At the r2SCAN+SOC level, lead replacing silicon (Pb(Si)) (site 4 of 4) in CuLa₂NiSi₄ (C2, #5) (site fraction 1/16) shows a density of states within about 0.4 eV of the Fermi level of 0.317 states/eV per atom.
At the r2SCAN0 level, Ca4Zn2Cd2AsP3 (Pm) (remark: doubtful: it includes the strain energy of another functional's geometry) shows an energy of mixing from Ca2ZnCdP2 and Ca2ZnCdAs2 in the P2/m structure of 0.400 meV/atom.
According to DFT (r2SCAN), bismuth replacing tellurium (Bi(Te)) (next to 3 Ag and 1 Te) in Ag₂STe₂ (P1̄, #2) (site fraction 1/12) has a density of states within about 0.4 eV of the Fermi level of 0.370 states/eV per atom.
According to DFT-PBEsol, the (11-20) surface of V2GaC (P63/mmc) (7.3 Å film) has a density of states within about 0.2 eV of the Fermi level of 0.719 states/eV per atom.
At the DFT-PBEsol level, barium replacing strontium (Ba(Sr)) (site 2 of 4) in ordered Sr₀.₇Ca₀.₃ (P1̄, #2) (site fraction 1/21) shows a lattice constant a of 5.778 Å, a lattice constant b of 8.191 Å, a lattice constant c of 10.85 Å, a mean distance from the doped site to its 12 nearest neighbours of 4.117 Å and a change in volume per atom of 0.494 %.
According to DFT-PBEsol, AgPt₃ (P6̄m2, #187) has a density of states within about 0.4 eV of the Fermi level of 1.136 states/eV per atom.
At the DFT-PBEsol level, a neutral vacant cadmium site (Va(Cd)) in cadmium(II) oxide (Pm3̄n, #223) (24-atom simulation cell) shows a calculated widest gap near the Fermi level of 0.440 eV and a calculated gap between filled and empty levels of 0.000 eV. Experimentally, undoped CdO (Fm-3m) has an optical gap of 2.2 eV.
At the DFT (r2SCAN) level, gallium replacing indium (Ga(In)) in Bi₃InSe₆ (Cmc2₁, #36) (site fraction 1/4) shows a lattice constant a of 11.57 Å, a lattice constant b of 14.40 Å, a lattice constant c of 6.975 Å, a mean distance from the doped site to its 4 nearest neighbours of 2.422 Å and a change in volume per atom of -0.095 %.